Computed values

1. hydroxylated α-cristobalite SiO2(101) (single silanols, 4.9 OH/nm²), Hf atom (in C4H11HfO2; bonded to H and 2 O, and to 2 O of the surface) of the adsorbed product of the step O-Hf(OEt)3* → O-HfH(OEt)2* + MeCH=O (earlier: Hf(OEt)4 monomer binds at O-H and loses OEt as EtOH), surface coverage 0.61 nm⁻²: r2SCAN+rVV10 (remark: the product may have lower forms) hafnium–hydrogen bond length 1.87 Å, minimum Hf–O bond length 1.89 Å, longest Hf–O bond length 1.97 Å, smallest r(Hf–O) to a substrate atom 1.96 Å, max. Hf-O bond length (adsorbate-substrate) 2.39 Å, vertical offset Δz from the highest non-H atom of the pre-adsorption surface 1.3 Å